| formula | space group | method | result |
|---|---|---|---|
| B11 AuTi | P4/nmm | sX-LDA | density of states N(E) averaged over approximately E$_F$ ± 0.2 eV 0.468 states/eV per atom; average v$_F$ 4.805 10⁵ m/s |
| Sc2MnNi2Sn | P-3m1 | v2-sregTM | density of states N(E) averaged over approximately E$_F$ ± 0.2 eV 0.698 states/eV per atom; spin polarization near E$_F$ -13.24 %; maximum local spin moment 3.642 μB |